Simulation summary

crystal, symmetry, system, method, result
ScNiC2, No. 129, "(100)-oriented surface, 8.3 Å film", DFT-PBEsol, work function 3.80 eV
ordered Sn0.125Ge0.3125Si0.5625, No. 1, "neutral vacant Si site (site 2 of 9), 32-atom cell, from the pure elements", DFT-PBEsol, formation energy 1.55 eV
ordered Sn0.5Ge0.5O2, No. 109, "(110)-oriented surface, 9.2 Å film", optB88-vdW, surface energy 1.13 J/m2
ScCuSSe, No. 12, "(100)-oriented surface, 12.4 Å film", DFT-r2SCAN, surface energy 0.39 J/m2